LaRu₂As₂ (lanthanum ruthenium arsenide) [I4/mmm] / DFT-PBE / lowest zone-center optical phonon frequency (negative if imaginary): 88.08 cm⁻¹
ZrMoCS [P-6m2] / MACE-MPA-0 (machine-learned potential) / lowest zone-center optical phonon frequency (negative if imaginary): 61.35 cm⁻¹
Mg2CuZnS4 [P4mm] / PET-OMAD-S (machine-learned potential) / lowest zone-center optical phonon frequency (negative if imaginary): 60.60 cm⁻¹
Sc₂InN₃ (scandium indium nitride) [Immm], (001)-plane biaxial strain: -2.4% / PET-OMAD-S (machine-learned potential) / lowest zone-center optical phonon frequency (negative if imaginary): 144.0 cm⁻¹
TaLiS2 [P63/mmc] / PET-MAD-S 1.6 (machine-learned potential) / lowest zone-center optical phonon frequency (negative if imaginary): -148.4 cm⁻¹
rutile SnO₂ [P4₂/mnm], 12 GPa / rigid-ion Morse (force field) / lowest zone-center optical phonon frequency (negative if imaginary): 136.3 cm⁻¹
AgNaBr₂ (silver sodium bromide) [R-3m] / DFT-PBEsol / lowest zone-center optical phonon frequency (negative if imaginary): 62.57 cm⁻¹ / ε_∞ (isotropic average): 4.145 / long-wavelength index of refraction (isotropic average): 2.036 / birefringence (n_e − n_o): -0.092
SiGe [Pmm2] / DFT-PBE / lowest zone-center optical phonon frequency (negative if imaginary): 76.93 cm⁻¹
SiSn [F-43m], uniaxial [111] strain of -1% / GFN1-xTB (tight binding) / lowest zone-center optical phonon frequency (negative if imaginary): 362.0 cm⁻¹
RuCuAl [F-43m] / PET-OMat-S (machine-learned potential) / lowest zone-center optical phonon frequency (negative if imaginary): 174.0 cm⁻¹
La2O3 [P-3m1], -1.2% biaxial strain in the (10-10) plane / r2SCAN+D4 / lowest zone-center optical phonon frequency (negative if imaginary): 105.2 cm⁻¹
HfTiNbN₃ (hafnium titanium niobium nitride) [Imm2] / PET-MAD-S 1.6 (machine-learned potential) / lowest zone-center optical phonon frequency (negative if imaginary): -56.75 cm⁻¹